DFT results

Crystal  System  Functional  Remark  Lowest formation energy plus long-range migration barrier (charge +2) [eV]
low-density amorphous InGaZnO4 (4.75 g/cm³) with an O vacancy  168-atom sample no. 5, Fermi level at the conduction band minimum, against ½O2  HISS  a learned potential made the glass; not checked against measurements; the highest saddle's energy is only estimated; corrected for the glass's own relaxation  5.44